Cl on S's site near the interface of amorphous HfO2 on monolayer MoS2, 1.3 Å into the monolayer MoS2 from interface 1 by TASK (remark: one site in one model; one charge is only metastable; includes a wider rearrangement of the stack; the same calculation in HSE06 missed its lab check) → transition level above valence band of monolayer MoS2 (0/-1) 1.90 eV
dangling bond on an O atom bonded to two Al, near the interface between amorphous Al2O3 and 1L MoS2, 2.1 Å into the amorphous Al2O3 from interface 2 by HISS (remark: one site in one model; the same calculation in HSE06 missed its lab check) → transition level above valence band of monolayer MoS2 (0/-1) 0.42 eV